At the DFT-r2SCAN level, Zn₂Pd₂Ca₃P₄ (space group P3̄m1) shows a lightness in the CIE L*a*b* color space of 63, a colour parameter a* of 7, a b* of 2 and a chroma C* of 8.
At the r²SCAN+rVV10 level, La₈AsSe₄S₃ (space group R3̄m) shows a lightness in the CIE L*a*b* color space of 46, a colour parameter a* of 18, a b* of -6 and a chroma C* of 19.
According to DFT-r2SCAN, CoIr2Ga4 (space group R-3m) has a lightness in the CIE L*a*b* color space of 78, a colour parameter a* of 1, a b* of 4 and a chroma C* of 4.
At the DFT-r2SCAN level, Ag₅IrY₆ (space group Cmmm) shows a lightness in the CIE L*a*b* color space of 71, a colour parameter a* of 3, a b* of 11 and a chroma C* of 11.
According to DFT-r2SCAN, AlZn₃Cu₄La₂ (space group P4̄m2) has a lightness in the CIE L*a*b* color space of 84, a colour parameter a* of 2, a b* of 5 and a chroma C* of 6.
At the DFT-r2SCAN level, Cu₂Ni₂Ca₃P₄ (space group P3̄m1) shows a lightness in the CIE L*a*b* color space of 66, a colour parameter a* of 0.00, a b* of 3 and a chroma C* of 3.
According to r²SCAN+rVV10, BiInZn (space group F4̄3m) has a lightness in the CIE L*a*b* color space of 89, a colour parameter a* of -6, a b* of 8 and a chroma C* of 10.
At the DFT-r2SCAN level, TiCu2Au (space group F-43m) shows a lightness in the CIE L*a*b* color space of 73, a colour parameter a* of 4, a b* of -3 and a chroma C* of 5.